DFT results

Calculations on Cu2CdGeO4 in C222 with HSE06 hybrid DFT yield a theoretical Eg of 1.71 eV.
With r²SCAN, averaged at 300 K, we obtain for Zn2PtTe2I4 in P-3m1 a ⟨mh*⟩ of 1.08 m₀.
Calculations on LiLuHg2 in Fm-3m with r2SCAN meta-GGA yield a V/N of 20.9 A^3/atom.
With r²SCAN+rVV10, we obtain for Na2LiAg3Bi2 in P6/mmm a crystal density of 5.02 g/cm³, a formation energy with respect to competing phases of 275 meV/atom, a cohesive energy (E_coh) of 2.33 eV per atom and a total DOS at the Fermi energy of 0.15 per eV per atom.
Calculations on CaGeI4 in P21/m with r2SCAN meta-GGA yield a conduction-band effective mass of 0.76 m₀.
Calculations on LiTlHgTe2 in I-4m2 with r²SCAN+rVV10 yield a lowest optic-mode frequency ω_opt,min of 22 cm⁻¹, a highest zone-centre vibrational frequency including the LO shift of 279 cm⁻¹ and a frequency of Tl vibrating in phase with its periodic images of 30 cm⁻¹.
With r²SCAN+rVV10, we obtain for Zn2GeSe4 in P-42m a V/N of 23.6 A^3/atom.
Calculations on YbCd in Pm-3m with BEEF-vdW yield a magnetic moment per atom of 0.00 Bohr magnetons per atom.
With r2SCAN meta-GGA, we obtain for LaAlSn in I41md a ΔHf of -0.69 eV per atom.
With r2SCAN meta-GGA, we obtain for Hf6Sn2B in P-62m a magnetic moment per atom of 0.00 Bohr magnetons per atom.
Calculations on SnSbTe in P3m1 with r2SCAN meta-GGA yield a V/N of 32.8 A^3/atom.
Calculations on LiMgAlSe3 in Cm with r2SCAN meta-GGA yield a conduction-band effective mass of 0.29 m₀.
With r²SCAN+rVV10, we obtain for SrSn2Se4 in Ama2 a magnetic moment per atom of 0.00 Bohr magnetons per atom.
Calculations on silver bromide (AgBr) in P-3m1 with r²SCAN, averaged at 300 K yield a ⟨mh*⟩ of 1.97 m₀. In the lab, AgBr (Fm-3m) shows a hole mass of 1.11 m_e (weighted average).
Calculations on K2CuAs in Cmcm with r2SCAN meta-GGA (remark: without LO-TO splitting) yield an ω_max(Γ) of 278 cm⁻¹.
Calculations on LuBi2S4Cl in C2/m with r2SCAN meta-GGA (remark: without LO-TO splitting) yield an ω_max(Γ) of 307 cm⁻¹.